formula & case & functional & remark & result \\
\hline
amorphous In-Ga oxide (In:Ga = 2:1) & O atom (bonded to 2 In and 2 Ga; 2.64 Å from the defect) at an O vacancy (charge +2; the missing O was bonded to 3 Ga; nearest metals Ga at 2.2 Å, Ga at 2.5 Å, Ga at 2.6 Å, Ga at 2.8 Å and Ga at 3.1 Å) & r2SCAN & such values missed their lab check; a learned potential made the glass; the structure isn't a minimum in HSE06 & quadrupole coupling C_Q of ¹⁷O 2.88 MHz; field-gradient asymmetry η 0.74 \\
In-Ga-Zn oxide (amorphous, 4:1:1 metal atomic ratio) & O atom (bonded to 3 In and 1 Zn; 2.71 Å from the defect) at an O vacancy (charge 0; the missing O was bonded to 3 In and 2 Zn; nearest metals In at 1.5 Å, In at 2.3 Å, In at 2.4 Å, Zn at 2.4 Å and Zn at 2.5 Å) & r2SCAN & such values missed their lab check; a learned potential made the glass & quadrupole coupling C_Q of ¹⁷O -1.95 MHz; field-gradient asymmetry η 0.81 \\
amorphous indium-zinc oxide (1:3 In:Zn) & O atom (bonded to 4 Zn; 3.04 Å from the defect) at an O vacancy holding two H (charge 0; as two H on metals; the missing O was bonded to 1 In and 3 Zn; nearest metals In at 2.0 Å, Zn at 2.1 Å, Zn at 2.1 Å, Zn at 2.3 Å and In at 3.3 Å) & HSE06 on r2SCAN geometries & such values missed their lab check; a learned potential made the glass & quadrupole coupling C_Q of ¹⁷O 2.37 MHz \\
In-Ga-Zn oxide (amorphous, 1:4:1 metal atomic ratio) & O atom (bonded to 2 In, 1 Ga and 1 Zn; 1.97 Å from the defect) at an O vacancy (charge +2; the missing O was bonded to 2 Ga and 1 Zn; nearest metals Zn at 2.0 Å, Ga at 2.4 Å, Ga at 3.0 Å, Zn at 3.5 Å and In at 3.6 Å) & HSE06 on r2SCAN geometries & such values missed their lab check; a learned potential made the glass & quadrupole coupling C_Q of ¹⁷O 3.93 MHz \\
amorphous gallium-zinc oxide (5:1 Ga:Zn) & O atom (bonded to 3 Ga; 3.28 Å from the defect) at interstitial H (charge +1; as a hydroxyl; nearest metals Ga at 2.3 Å, Zn at 2.3 Å, Ga at 2.7 Å, Ga at 3.0 Å and Ga at 3.6 Å) & LAK on r2SCAN geometries & such values missed their lab check; a learned potential made the glass & quadrupole coupling C_Q of ¹⁷O 4.98 MHz \\
In-Ga-Zn oxide (amorphous, 1:2:1 metal atomic ratio) & O atom (bonded to 3 In and 1 Ga; 3.98 Å from the defect) at an O vacancy holding one H (charge +1; as H on metal; the missing O was bonded to 1 In and 2 Zn; nearest metals Zn at 1.9 Å, In at 1.9 Å, Zn at 1.9 Å, Ga at 3.5 Å and Ga at 3.7 Å) & r2SCAN & such values missed their lab check; a learned potential made the glass; includes a lasting rearrangement of the glass & quadrupole coupling C_Q of ¹⁷O 2.51 MHz; field-gradient asymmetry η 0.80 \\
amorphous indium-gallium oxide (3:1 In:Ga) & O atom (bonded to 3 In at 2.04 to 2.21 Å), non-defective cell, melt-quench realization 5 & HSE06 on r2SCAN geometries & such values missed their lab check; a learned potential made the glass; the sign means little, as η is near 1 & quadrupole coupling C_Q of ¹⁷O -4.54 MHz \\
amorphous gallium-zinc oxide (1:2 Ga:Zn) & O atom (bonded to 4 Zn; 2.99 Å from the defect) at an O vacancy holding one H (charge -1; as H on metal; the missing O was bonded to 1 Ga and 3 Zn; nearest metals Zn at 1.7 Å, Ga at 1.9 Å, Zn at 1.9 Å, Zn at 2.0 Å and Zn at 3.5 Å) & HSE06 on r2SCAN geometries & such values missed their lab check; a learned potential made the glass; it may ionize in a larger cell; metals trap two of the electrons, and in HSE06 such forms are almost never as stable as charge +1 & quadrupole coupling C_Q of ¹⁷O -2.44 MHz \\
amorphous gallium-zinc oxide (2:1 Ga:Zn) & O atom (bonded to 3 Ga; 3.97 Å from the defect) at an O vacancy (charge 0; the missing O was bonded to 2 Ga and 2 Zn; nearest metals Zn at 1.6 Å, Zn at 1.6 Å, Ga at 1.9 Å, Ga at 2.5 Å and Ga at 3.5 Å) & r2SCAN & such values missed their lab check; a learned potential made the glass & quadrupole coupling C_Q of ¹⁷O 5.29 MHz; field-gradient asymmetry η 0.41 \\
amorphous indium-gallium oxide (1:1 In:Ga) & O atom (bonded to 1 In and 2 Ga; 3.56 Å from the defect) at an O vacancy (charge 0; the missing O was bonded to 1 In and 2 Ga; nearest metals Ga at 1.5 Å, In at 1.6 Å, Ga at 2.6 Å, Ga at 3.3 Å and In at 3.4 Å) & HSE06 on r2SCAN geometries & such values missed their lab check; a learned potential made the glass & quadrupole coupling C_Q of ¹⁷O 5.48 MHz \\
amorphous In-Ga-Zn oxide (In:Ga:Zn = 2:3:1) & O atom (bonded to 1 In and 2 Ga; 2.79 Å from the defect) at an O vacancy holding two H (charge 0; as two H on metals; the missing O was bonded to 1 In, 2 Ga and 1 Zn; nearest metals Ga at 2.0 Å, Ga at 2.2 Å, In at 2.3 Å, Zn at 2.8 Å and Ga at 3.4 Å) & LAK on r2SCAN geometries & such values missed their lab check; a learned potential made the glass & quadrupole coupling C_Q of ¹⁷O 5.70 MHz \\
amorphous indium-zinc oxide (2:1 In:Zn) & O atom (bonded to 4 In; 3.06 Å from the defect) at interstitial H (charge -1; as a hydroxyl; nearest metals In at 2.4 Å, In at 2.7 Å, In at 2.7 Å, In at 3.3 Å and In at 3.4 Å) & HSE06 on r2SCAN geometries & such values missed their lab check; a learned potential made the glass; it may ionize in a larger cell; metals trap two of the electrons, and in HSE06 such forms are almost never as stable as charge +1 & quadrupole coupling C_Q of ¹⁷O 0.70 MHz \\